DFT results

* monoclinic SnSSe (Pm), 2D form, thickness of 2 layers: PBE+D3(BJ) (remark: doubtful) ionization energy 5.90 eV
* monoclinic Pb$_5$Se$_4$Te(1 1 0) slab (C2/m), d$_{slab}$ = 8.2 Å: GGA-PBEsol ionization energy 4.68 eV
* fluorite CdF2 (Fm-3m), (111) surface, 6.2 Å film: GGA-PBEsol ionization energy 8.25 eV; vs experiment: CdF2 (Fm-3m): ionisation energy = 11.7 eV (photoemission threshold, UPS)
* rhombohedral Ag$_2$BrI(11$\bar{2}$0) slab (R3m), d$_{slab}$ = 6.7 Å: HSE06@PBE ionization energy 6.57 eV
* zinc-blende CdS (F-43m), (110) surface, 8.4 Å film: rSCAN ionization energy 6.35 eV; vs experiment: CdS (phase not stated): ionisation energy = 6.7 eV (single crystal, (110) face, 1x1 surface)
* CuPt-ordered Ga2PAs (R3m), (11-20) surface, 5.9 Å film: PBE0@PBE ionization energy 5.89 eV
* trigonal SnGe$_2$SSe$_2$(11$\bar{2}$0) slab (P3m1), d$_{slab}$ = 4.0 Å: r2SCAN+rVV10 ionization energy 5.08 eV
* 4H-zinc(II) sulfide(10$\bar{1}$0) slab, d$_{slab}$ = 16.7 Å: GGA-PBE ionization energy 5.83 eV; vs experiment: ZnS (phase not stated): ionisation energy = 7.5 eV